Mg$_2$ZnCrN$_4$ [I-42m] by r2SCAN => magnitude of the Zn quadrupole coupling constant 14.4 MHz, highest zero-field quadrupole resonance frequency of the Zn nuclei 4.32 MHz, electric field gradient V$_{zz}$ at Cr 1.86 ×10²¹ V/m², Cr quadrupolar asymmetry parameter η$_Q$ 0.00, magnitude of the Cr quadrupole coupling constant 6.74 MHz, highest zero-field quadrupole resonance frequency of the Cr nuclei 3.37 MHz
Co$_2$AgZn$_9$ [P4/mmm] by r2SCAN => ΔH$_f$ 0.0 eV atom⁻¹